{"formula": "4H-carborundum", "case": "Co_i defect, lowest formation energy configuration for each q", "xc": "DD-r²SCAN", "remark": "not checked against measurements", "relaxation volume (charge state -1, electron reservoir at the VBM) [Å^3]": 7.8, "Ω_rel for q = -1 with E_F at the conduction-band minimum [Å^3]": 7.3, "sensitivity of the defect formation energy to biaxial tensile strain in the (001) plane, charge state -1, electron chemical potential at the VBM [meV/%]": -170, "∂E_form/∂ε for [100] uniaxial loading with free lateral relaxation, tensile strain positive, charge -1, Fermi energy at the VBM [meV/%]": -68}
{"formula": "N2_i molecule in a-In-Ga-Zn-O at an In:Ga:Zn atomic ratio of 4:1:1", "case": "adjacent to a void, where the charge 0 state is an N2 molecule with one N bound to In (2.43 Å) and one bound to no metal, Fermi energy at the conduction band edge, relative to gaseous N2", "xc": "HSE06 (relaxed in HSE06)", "remark": "a learned potential made the glass; not checked against measurements; without dispersion; one site in one model", "energy of formation for charge state 0 [eV]": 1.48}